{"formula": "gaseous RhF3", "case": "name: rhodium trifluoride", "xc": "ωB97X-D3(BJ)", "center-to-ligand d_min(Rh–F) [Å]": 1.814, "longest Rh–F distance from the central atom to a ligand [Å]": 1.844, "smallest F–Rh–F valence angle [°]": 99, "widest F–Rh–F angle [°]": 162}
{"formula": "gaseous RhF5", "xc": "PBE0-D3(BJ)", "shortest center-to-ligand Rh-F bond length [Å]": 1.793, "longest Rh-F bond length from the central atom to a ligand [Å]": 1.846, "IAO atomic charge at the Rh centre [e]": 2.06, "net Bader charge on the Rh center [e]": 2.27}